First-principles data

C54 TiGe2 (space group Fddd) / r²SCAN / calculated band-gap energy: 0.00 eV; vs measured: band gap 0 eV (metallic, no gap)
monoclinic Ba1 Se2 Sr2 Te1 (space group Cc) / GGA-PBEsol / calculated band-gap energy: 1.73 eV
cubic Ag3 Pt1 (space group Pm-3m) / HSE / calculated band-gap energy: 0.00 eV
cubic C1 Mg1 Zn1 (space group F-43m), superlattice period 1 + 1 / HSE / calculated band-gap energy: 1.56 eV
monoclinic ordered CaHf0.5Ti0.5Sb2 (space group P21/m), superlattice period 2 + 2 / vdW-DF / calculated band-gap energy: 0.00 eV
monoclinic Co1 Fe3 Ni1 Pd1 (space group Pm) / HSE12 / calculated band-gap energy: 0.00 eV
tetragonal ordered Ba0.5Ca0.5Au3Ga (space group P4mm), superlattice period 2 + 2 / GGA-PBEsol / calculated band-gap energy: 0.00 eV
MgGeP2 (space group R3m) / HSE / calculated band-gap energy: 0.00 eV; vs measured: MgGeP2 (sphalerite, F-43m): band gap 2.0 eV
monoclinic Ag3 Al2 Cu3 (space group P21/m), superlattice period 2 + 2 / HSE / calculated band-gap energy: 0.00 eV
rutile-type ZrO2 / r2SCAN0 / calculated band-gap energy: 6.39 eV; vs measured: ZrO2 (phase not stated): band gap 5.8 eV (gate oxide)
SnGeO4 (space group Cmmm) / revPBE0 / calculated band-gap energy: 3.84 eV
Sr6SeTeS4 (space group C2) / M08-SO / calculated band-gap energy: 4.63 eV
monoclinic Mo1 S6 Se2 Sn1 Ta2 (space group Pm), superlattice period 1 + 1 / TM / calculated band-gap energy: 0.00 eV
tetragonal Ge2 Mn2 Mo2 Ta1 V1 (space group P-4m2), superlattice period 2 + 2 / TM (remark: doubtful) / calculated band-gap energy: 0.00 eV
cubic BaPbO3 (space group Pm-3m) / GGA-PBEsol / calculated band-gap energy: 0.00 eV
orthorhombic Ga1 In3 Pd1 Pt1 (space group Pma2), superlattice period 2 + 2 / mBEEF / calculated band-gap energy: 0.00 eV